DFT results

* Dy3CuGeS7 (P63, No. 173), 300 K: r2SCAN force from third-order IFCs as % of that from second-order IFCs at classical thermal displacements 17, four-phonon share of heat-carrying phonon scattering in per cent 10, tunnelling contribution as a percentage of thermal conductivity 10
* Ba3InRhO6 (R-3c, No. 167): r2SCAN u_rms of Ba along c at 298 K 0.083 Å, rms displacement of Ba perpendicular to c at 298 K 0.078 Å, u_rms of In along c at 298 K 0.063 Å, rms displacement of In perpendicular to c at 298 K 0.072 Å, u_rms of Rh along c at 298 K 0.056 Å, rms displacement of Rh perpendicular to c at 298 K 0.062 Å
* cubic perovskite RbMgF3 (Pm-3m, No. 221): r2SCAN heat capacity per unit mass at constant volume and 298 K 0.652 kJ/(kg K)
* langasite-type Sr3Ga3TaSi2O14, electrons in the conduction band: r²SCAN+SOC thermopower at 600 K for a doping level of 1e+18 cm⁻³ -570 uV/K, thermopower at 600 K for a doping level of 1e+19 cm⁻³ -374 uV/K, thermopower at 600 K for a doping level of 1e+20 cm⁻³ -194 uV/K, thermopower at 600 K for a doping level of 1e+21 cm⁻³ -74 uV/K
* MgNi3B2 (P6422, No. 181): r2SCAN mean αL (100 K) 3.6 10⁻⁶/K, mean αL (200 K) 7.5 10⁻⁶/K, mean αL (300 K) 9.3 10⁻⁶/K, mean αL (400 K) 10.2 10⁻⁶/K, mean αL (500 K) 10.7 10⁻⁶/K, mean αL (700 K) 11.3 10⁻⁶/K
* CuZnP2O7 (C2): r2SCAN (remark: without LO-TO splitting) maximum zone-center phonon frequency (no LO-TO splitting) 1136 1/cm
* BaYCuTe3 (Cmcm): r²SCAN+SOC (remark: The undoped crystal's own electrons and holes change the coefficient by 10 μV/K or more up to 10¹⁸ per cm³ at 600 K and up to 10¹⁹ at 900 K, and the second set's often at heavier doping and lower temperature too. Those values hang on the gap, and on giving electrons and holes the same relaxation time. r2SCAN usually makes a gap too narrow. HSE06 gives these bands a gap of 0.90 eV) c-axis electrical conductivity per relaxation time σ/τ of the undoped material at 300 K 1e-05 ×10¹⁸ per Ω m s, c-axis electrical conductivity per relaxation time σ/τ of the undoped material at 600 K 0.0083 ×10¹⁸ per Ω m s, c-axis electrical conductivity per relaxation time σ/τ of the undoped material at 900 K 0.10 ×10¹⁸ per Ω m s
* Zn4Se3S (P-43m): r2SCAN VBM shift per unit temperature at 300 K excluding lattice expansion 0.16 meV/K, VBM ZPR (fixed lattice) 39 meV, valence band edge shift at 300 K (fixed lattice) 71 meV
* MnSnO3 (R3c, No. 161): r²SCAN+U root-mean-square displacement of Mn along one axis at 298 K 0.077 Å, root-mean-square displacement of Sn along one axis at 298 K 0.056 Å, root-mean-square displacement of O along one axis at 298 K 0.077 Å
* In3GaN4 (Cm, No. 8): r2SCAN static k value 13.5
* PdTiTeO6 (P-31c, No. 163), 600 K: r2SCAN force from third-order IFCs as % of that from second-order IFCs at classical thermal displacements 20, four-phonon share of heat-carrying phonon scattering in per cent 7, tunnelling contribution as a percentage of thermal conductivity 11
* KVO2(SeO4)·3H2O (P21): r2SCAN (remark: without LO-TO splitting) maximum zone-center phonon frequency (no LO-TO splitting) 3685 1/cm
* Bi7O5F11 (C2, No. 5), holes: r²SCAN+SOC (remark: The holes are so heavy that they may hop rather than move in bands, which the calculation assumes) thermopower at 900 K for a doping level of 1e+18 cm⁻³ 813 uV/K, thermopower at 900 K for a doping level of 1e+19 cm⁻³ 615 uV/K, thermopower at 900 K for a doping level of 1e+20 cm⁻³ 416 uV/K, thermopower at 900 K for a doping level of 1e+21 cm⁻³ 216 uV/K
* CsAlCl4 (Pnma), holes: r²SCAN+SOC (remark: The holes are so heavy that they may hop rather than move in bands, which the calculation assumes) largest ratio of power factor to scattering time at 300 K 7.4 ×10¹⁰ W/(m K² s), largest ratio of power factor to scattering time at 600 K 8.5 ×10¹⁰ W/(m K² s), largest ratio of power factor to scattering time at 900 K 8.9 ×10¹⁰ W/(m K² s)
* Ag2Ga2Se3S (C2, No. 5): r2SCAN largest electro-optic tensor element rij 4.31 pm/V, maximum electro-optic figure of merit n³r 86.1 pm/V, largest electro-optic n³r normalised to the permittivity along the field 8.26 pm/V
* LaBiO2S (P3m1, No. 156): r2SCAN (remark: signs depend on the cell's orientation) ionic part of the EO coefficient r51 -7.28 pm/V, ionic part of the EO coefficient r13 -5.70 pm/V, ionic part of the EO coefficient r33 -1.20 pm/V, ionic part of the EO coefficient r22 1.45 pm/V